Simulation summary

crystal	space group	system	method	low-frequency dielectric constant	measured
anatase hafnium oxide	I4₁/amd, tetragonal	-	DFT-LDA	12.1	HfO2 (phase not stated): static permittivity 25 (bulk value)
zinc-blende beryllium selenide	F-43m, cubic	under uniaxial strain of -1% in the [110] direction	GGA-PBEsol	7.7	-
GeTeO₄	Cmmm, orthorhombic	-	GGA-PBEsol	167.3	-
15R-silicon carbide	-	(0001) in-plane biaxial strain of +0.5%	r²SCAN	10.0	unstrained SiC (15R, R3m): static permittivity 9.7 (in the basal plane)